An O atom (bonded to 3 In and 1 Ga; 3.82 Å from the defect) at an O vacancy holding one H (charge +1; as H on metal; the missing O was bonded to 3 In and 1 Ga; nearest metals Ga at 1.9 Å, In at 2.5 Å, In at 2.5 Å, In at 2.6 Å and Ga at 3.3 Å) in low-density amorphous structure of InGaZnO4 at 5.53 grams per cubic centimetre was studied in HSE06 on r2SCAN geometries (remark: such values missed their lab check; a learned potential made the glass), where its ¹⁷O QCC (C_Q) equals -2.10 MHz.